Simulation summary

Q: What does WC give for a (110)-oriented film of TiAg₂Al (~8 Å thick, outermost Ti replaced by W)?
A: The work function is 4.53 eV.

Task: estimate the HSE06 result for the (0001) face of Mg₄Rh₂Ag₃ [P3̄m1] (film 8.4 angstroms in thickness) (remark: doubtful: it includes the strain energy of another functional's geometry).
Answer: surface energy γ 1.07 J/m^2

Q: What does r2SCAN give for a substitutional hafnium impurity at the cobalt site in CoSn₂ (cobalt distannide) [I4/mcm] (1 out of 8)?
A: The lattice parameter a is 6.440 Å, the c-axis lattice parameter is 5.465 Å, the average bond length at the dopant site (10 nearest neighbors) is 2.859 Å and the relative change in mean atomic volume is 4.843 %.

Q: What does HSE06 give for the (101) face of Ca₄SnP [P4/mmm] (film 4.1 angstroms in thickness) (remark: doubtful: it includes the strain energy of another functional's geometry)?
A: The surface energy γ is 0.50 J/m^2.